| compound | space group | system | functional | remark | defect formation energy [eV] |
|---|---|---|---|---|---|
| tetragonal lanthanum silver oxysulfide | P4/nmm | neutral O vacancy (V_O), 32-atom supercell, referenced to the pure elements | DFT (PBEsol) | - | 6.0 |
| rhombohedral Al₂GaInO₆ | R3 | neutral Ga on the In site (Ga_In), 40-atom supercell, referenced to the pure elements | DFT (PBEsol) | - | -0.7 |
| zinc-blende gallium(III) phosphide | - | neutral Ga vacancy (V_Ga), supercell size: 32 atoms, chemical potential limit: Ga-rich | vdW-DF-cx | doubtful: it includes the strain energy of another functional's geometry | 4.2 |
| trigonal PtSSe₅Sn₂ | P3m1 | neutral S on the Sn site (S_Sn) (site 2 of 2), 36-atom supercell, referenced to the pure elements | rev-vdW-DF2 | - | 1.8 |
| trigonal N₆Nb₂Ta₃V | P3 | neutral Nb vacancy (Vac_Nb) (3-fold site), 36-atom supercell, referenced to the pure elements | DFT (PBEsol) | doubtful: it includes the strain energy of another functional's geometry | 5.2 |
| Sn2GeSi5 | Amm2 | neutral Si-on-Ge antisite, 32-atom cell, from the pure elements | DFT-LDA | doubtful: it includes the strain energy of another functional's geometry | 0.1 |
| orthorhombic AsFe₂Li₂P | Cmm2 | neutral Fe on the P site (Fe_P), in-plane strain: +1% biaxial, plane: (110), cell size: 24 atoms, μi = μi(pure element) | SevenNet-l3i5 (machine-learned potential) | - | 3.0 |
| monoclinic MoS₄Te₄W₃ | Pm | neutral W vacancy (V_W) (next to 2 Mo, 1 S and 5 Te), 24-atom supercell, referenced to the pure elements | r2SCAN+D3(BJ) | - | 2.1 |
| monoclinic Al₇AsP₆ | Cm | neutral Al vacancy (V_Al) (site 4 of 7), 42-atom supercell, referenced to the pure elements | DFT (PBEsol) | doubtful | 4.8 |
| β-trisilicon tetranitride | - | neutral Si vacancy (V_Si), supercell size: 28 atoms, chemical potential limit: Si-rich | optB88-vdW | doubtful: it includes the strain energy of another functional's geometry | 11.6 |
| monoclinic ordered In₀.₄Al₀.₆P | Cm | neutral In on the Al site (In_Al) (site 1 of 2), 30-atom supercell, referenced to the pure elements | PET-OMat-S (machine-learned potential) | - | 0.8 |
| monoclinic As₃Ga₂In₃Sb₂ | Cm | neutral In on the Sb site (In_Sb) (next to 4 In), 30-atom supercell, referenced to the pure elements | r2SCAN+D4 | doubtful: it includes the strain energy of another functional's geometry | 1.2 |